one-shot HSE06 on r2SCAN+rVV10 orbitals and geometries predicts that a freestanding (101)-oriented tetragonal Hf0.5Zr0.5O2 (P42/nmc) thin film with a thickness of 6 cation layers (indexed on a 3.6 × 3.6 × 5.2 Å cell, Hf and Zr in alternate planes, with 2 H2O taken up on each face, doped with 1 Ti for Hf per 45 Å² cell, dopants in the middle layers) (remark: not checked against measurements; the doped film is only metastable) has an energy to dissolve rutile TiO2 in the host and precipitate monoclinic HfO2 of 0.237 eV per Ti. HISS predicts that Os_Ti in tetragonal strontium titanate (#140) (total magnetic moment 2 μB for q = +2 and 3 μB for q = +1) (remark: depends on the cell's size; may include a distortion of the host itself; such values missed their lab check) has a vertical luminescence energy for conduction-band electron capture, initial defect charge +2 of 1.59 eV, a vertical optical transition energy for electron ionization at q = +1 of 3.58 eV, a vertical emission energy for radiative hole capture at charge state +1 of 0.47 eV and a vertical valence-band-to-defect transition energy, initial charge +2 of 2.47 eV.